DFT results

GaP0.375Sb0.625/CdS0.75Se0.25 heterojunction, pseudomorphic on InP(110) by HSE06 + spin-orbit coupling (remark: this method failed a lab check: barrier for electrons) -> conduction band offset (CdS0.75Se0.25 relative to GaP0.375Sb0.625) -0.673 eV
LaGa0.75Sc0.25O3/Ba0.5Sr0.5TiO3 heterojunction, pseudomorphic on SrTiO3(001) by a dielectric-dependent hybrid + spin-orbit coupling (remark: this method failed a lab check: barrier for electrons) -> conduction band offset (Ba0.5Sr0.5TiO3 relative to LaGa0.75Sc0.25O3) -2.923 eV
InAs0.9375Sb0.0625/In0.25Ga0.75Sb heterojunction, pseudomorphic on In0.25Ga0.75Sb(110) by HSE06 + spin-orbit coupling (remark: a layer has next to no gap) -> conduction band offset (In0.25Ga0.75Sb relative to InAs0.9375Sb0.0625) 0.799 eV, valence band offset (InAs0.9375Sb0.0625 relative to In0.25Ga0.75Sb) -0.486 eV, calculated energy gap of InAs0.9375Sb0.0625 0.005 eV, calculated energy gap of In0.25Ga0.75Sb 0.319 eV
Hg0.5Mg0.5S/Ge0.9375Sn0.0625 heterojunction, pseudomorphic on Al0.625Ga0.375As(110) by HSE06 + spin-orbit coupling (remark: this method failed a lab check: barrier for electrons) -> conduction band offset (Ge0.9375Sn0.0625 relative to Hg0.5Mg0.5S) 0.396 eV
GaP0.8125Sb0.1875/Ge on Ge(110) by HSE06 + spin-orbit coupling (remark: this method failed a lab check: barrier for electrons) -> conduction band offset (Ge relative to GaP0.8125Sb0.1875) -0.267 eV
InAs/InAs0.625P0.1875Sb0.1875 heterojunction, pseudomorphic on InAs(110) by HSE06 + spin-orbit coupling -> conduction band offset (InAs0.625P0.1875Sb0.1875 relative to InAs) 0.138 eV, valence band offset (InAs relative to InAs0.625P0.1875Sb0.1875) -0.157 eV, calculated energy gap of InAs 0.300 eV, calculated energy gap of InAs0.625P0.1875Sb0.1875 0.281 eV
GaSb/In0.125Ga0.875Sb heterojunction, pseudomorphic on GaSb(001) by HSE06 + spin-orbit coupling -> conduction band offset (In0.125Ga0.875Sb relative to GaSb) -0.088 eV, valence band offset (GaSb relative to In0.125Ga0.875Sb) -0.048 eV, calculated energy gap of GaSb 0.589 eV, calculated energy gap of In0.125Ga0.875Sb 0.453 eV
Al0.1875Ga0.8125N/Al0.3125Ga0.6875N on GaN(0001) by HSE06 + spin-orbit coupling -> conduction band offset (Al0.3125Ga0.6875N relative to Al0.1875Ga0.8125N) 0.141 eV, calculated energy gap of Al0.1875Ga0.8125N 3.572 eV, calculated energy gap of Al0.3125Ga0.6875N 3.795 eV
Al0.75Ga0.25As/GaAs on Al0.0625Ga0.9375As(001) by HSE06 + spin-orbit coupling -> conduction band offset (GaAs relative to Al0.75Ga0.25As) -0.225 eV, valence band offset (Al0.75Ga0.25As relative to GaAs) -0.435 eV, calculated energy gap of Al0.75Ga0.25As 1.962 eV, calculated energy gap of GaAs 1.302 eV
AlAs0.3125P0.6875/GaAs0.9375P0.0625 heterojunction, pseudomorphic on GaAs(001) by HSE06 + spin-orbit coupling -> conduction band offset (GaAs0.9375P0.0625 relative to AlAs0.3125P0.6875) 0.252 eV, valence band offset (AlAs0.3125P0.6875 relative to GaAs0.9375P0.0625) -0.778 eV, calculated energy gap of AlAs0.3125P0.6875 1.880 eV, calculated energy gap of GaAs0.9375P0.0625 1.354 eV
AlAs0.875Sb0.125/Al0.9375Ga0.0625As heterojunction, pseudomorphic on GaAs(001) by HSE06 + spin-orbit coupling -> conduction band offset (Al0.9375Ga0.0625As relative to AlAs0.875Sb0.125) 0.084 eV, valence band offset (AlAs0.875Sb0.125 relative to Al0.9375Ga0.0625As) 0.260 eV, calculated energy gap of AlAs0.875Sb0.125 1.624 eV, calculated energy gap of Al0.9375Ga0.0625As 1.968 eV
MgSe/Hg0.125Cd0.875S on InP(001) by HSE06 + spin-orbit coupling -> conduction band offset (Hg0.125Cd0.875S relative to MgSe) -1.395 eV, valence band offset (MgSe relative to Hg0.125Cd0.875S) -0.294 eV, calculated energy gap of MgSe 3.524 eV, calculated energy gap of Hg0.125Cd0.875S 1.835 eV
Al0.5625Ga0.4375As0.625P0.375/Ge heterojunction, pseudomorphic on Ge(110) by HSE06 + spin-orbit coupling (remark: this method failed a lab check: barrier for electrons) -> conduction band offset (Ge relative to Al0.5625Ga0.4375As0.625P0.375) -0.185 eV
β-Al1.25Ga0.75O3/β-AlIn0.25Ga0.75O3 heterojunction, pseudomorphic on β-Ga2O3(010) by a dielectric-dependent hybrid + spin-orbit coupling -> conduction band offset (β-AlIn0.25Ga0.75O3 relative to β-Al1.25Ga0.75O3) -0.655 eV, calculated energy gap of β-Al1.25Ga0.75O3 6.367 eV, calculated energy gap of β-AlIn0.25Ga0.75O3 5.733 eV
In0.1875Al0.8125N/In0.125Ga0.875N heterojunction, pseudomorphic on GaN(0001) by HSE06 + spin-orbit coupling -> conduction band offset (In0.125Ga0.875N relative to In0.1875Al0.8125N) -0.662 eV, calculated energy gap of In0.1875Al0.8125N 3.668 eV, calculated energy gap of In0.125Ga0.875N 2.746 eV
Hg0.0625Zn0.1875Mg0.75S0.625Te0.375/Hg0.5625Cd0.4375S heterojunction, pseudomorphic on InP(001) by HSE06 + spin-orbit coupling -> conduction band offset (Hg0.5625Cd0.4375S relative to Hg0.0625Zn0.1875Mg0.75S0.625Te0.375) -1.487 eV, valence band offset (Hg0.0625Zn0.1875Mg0.75S0.625Te0.375 relative to Hg0.5625Cd0.4375S) 0.270 eV, calculated energy gap of Hg0.0625Zn0.1875Mg0.75S0.625Te0.375 2.262 eV, calculated energy gap of Hg0.5625Cd0.4375S 1.044 eV